[BEEF-vdW on rescaled rev-vdW-DF2 geometries] outward diffusion of H at the Pt(111) surface, 2.1 H atoms/nm², from its most stable site 2.15 to 4.3 Å deep to that up to 2.15 Å deep (remark: not checked against measurements; not the effective barrier, as the route passes a lower minimum that would trap the atom): transition-state energy relative to the initial state, excluding zero-point energy = 0.04 eV
[rev-vdW-DF2] inward diffusion of S at the Si-terminated MnP-type RhSi(011) surface, axes b < a < c, 1.3 S atoms/nm², from its most stable site up to 2.15 Å deep to that 2.15 to 4.3 Å deep (remark: not checked against measurements; metastable, as a structure with a displaced host atom lies over 1 eV lower; a whole plane shifted sideways, so it may depend on the slab's size; a lower route may have been missed; the saddle leads to a state with a displaced host atom; not the effective barrier, as the route passes a lower minimum that would trap the atom): transition-state energy relative to the initial state, excluding zero-point energy = 1.84 eV
[rev-vdW-DF2] inward diffusion of O at the stepped Rh(211) surface, the most weakly bound atom of an adsorbed layer of 9.9 O atoms/nm² (7 per cell), with the others left on the surface, from its most stable site up to 2.15 Å deep to that 2.15 to 4.3 Å deep (remark: not checked against measurements; metastable, as a structure with another adatom moved lies lower; a whole plane shifted sideways, so it may depend on the slab's size; a lower route may have been missed; not the effective barrier, as the route passes a lower minimum that would trap the atom): transition-state energy relative to the initial state, excluding zero-point energy = 2.07 eV
[BEEF-vdW on rescaled rev-vdW-DF2 geometries] inward diffusion of O at the Ni-terminated δ-Ni2Si(100) surface, axes b < a < c, 1.9 O atoms/nm², from its most stable site up to 2.15 Å deep to that 2.15 to 4.3 Å deep (remark: not checked against measurements; a whole plane shifted sideways, so it may depend on the slab's size; a lower route may have been missed; not the effective barrier, as the route passes a lower minimum that would trap the atom): transition-state energy relative to the initial state, excluding zero-point energy = 1.46 eV